| formula | space group | case | theory | result |
|---|---|---|---|---|
| AuPt2Zn | I-4m2, #119 | - | MACE-MPA-0 (machine-learned potential) | lowest optical phonon at the zone centre (negative if imaginary) 70.72 cm⁻¹ |
| NbZrTa2N4 | Pmm2, #25 | - | MACE-MPA-0 (machine-learned potential) | lowest optical phonon at the zone centre (negative if imaginary) 108.2 cm⁻¹ |
| CoHgC4N4Se3S | P1, #1 | - | DFT-r2SCAN | lowest optical phonon at the zone centre (negative if imaginary) 35.61 cm⁻¹ |
| hexagonal Mn3Ge | P63/mmc, #194 | +1.6% biaxial strain in the (0001) plane | PET-OMat-S (machine-learned potential) | lowest optical phonon at the zone centre (negative if imaginary) 94.91 cm⁻¹ |
| L12 Pt3Ni | Pm-3m | +2.25% shear strain between [110] and [001] | MEAM (force field) | lowest optical phonon at the zone centre (negative if imaginary) 123.1 cm⁻¹ |
| Hg6S5Se | C2/m, #12 | - | SevenNet-l3i5 (machine-learned potential) | lowest optical phonon at the zone centre (negative if imaginary) -105.0 cm⁻¹ |
| GeS2 | I-42d, #122 | -2.4% uniaxial strain along [110] | MACE-MPA-0 (machine-learned potential) | lowest optical phonon at the zone centre (negative if imaginary) 81.42 cm⁻¹ |
| Cs2PdH6 | Fm-3m, #225 | at 3 GPa | PBEsol+D3(BJ) | lowest optical phonon at the zone centre (negative if imaginary) 74.80 cm⁻¹; mean electronic relative permittivity 3.341; long-wavelength refractive index (mean over directions) 1.828; birefringence (extraordinary less ordinary index) 0.000 |
| CdHgZn6S8 | P3m1, #156 | - | PET-MAD-S 1.6 (machine-learned potential) | lowest optical phonon at the zone centre (negative if imaginary) 18.15 cm⁻¹; mean lattice thermal conductivity at 300 K 3.305 W/(m K); lattice thermal conductivity across the c axis at 300 K 4.355 W/(m K); lattice thermal conductivity along the c axis at 300 K 1.205 W/(m K); mean lattice thermal conductivity at 300 K with a single isotope of each element 3.438 W/(m K) |
| NaLiTeO4 | I-4 | +2.4% uniaxial strain along [110] | DFT-HSE06 | lowest optical phonon at the zone centre (negative if imaginary) 142.5 cm⁻¹ |
| inverse perovskite Sc3InN | - | -3.6% uniaxial strain along [110] | PET-OMat-S (machine-learned potential) | lowest optical phonon at the zone centre (negative if imaginary) 141.8 cm⁻¹ |
| Mg2Al2S2Se3 | P-3m1 | -4.5% uniaxial strain along [1-100] | r2SCAN+D3(BJ) | lowest optical phonon at the zone centre (negative if imaginary) 37.08 cm⁻¹ |
| InGa4As4Sb | Imm2, #44 | - | DFT-PBEsol | lowest optical phonon at the zone centre (negative if imaginary) 45.93 cm⁻¹; mean lattice thermal conductivity at 300 K 15.46 W/(m K); mean lattice thermal conductivity at 300 K with a single isotope of each element 15.62 W/(m K) |
| Zr2NbCo2 | Immm | +3.6% biaxial strain in the (001) plane, other dimensions held | MACE-MPA-0 (machine-learned potential) | lowest optical phonon at the zone centre (negative if imaginary) 75.57 cm⁻¹ |
| ZrMoS4 | Cm, #8 | - | rVV10 | lowest optical phonon at the zone centre (negative if imaginary) 102.0 cm⁻¹ |
| In5P3As2 | Cm | at 2 GPa | DFT-r2SCAN | lowest optical phonon at the zone centre (negative if imaginary) 49.79 cm⁻¹ |